First-principles data

With DFT (PBEsol), we obtain for ZnBaC2O6 (space group R-3m, rhombohedral) an elastic stiffness coefficient c13 of 48.96 GPa, an elastic stiffness coefficient c33 of 92.24 GPa, an elastic stiffness coefficient c44 of 12.33 GPa, a νH of 0.354, a polycrystalline longitudinal sound velocity of 5.243 km/s and a vt (polycrystal) of 2.495 km/s.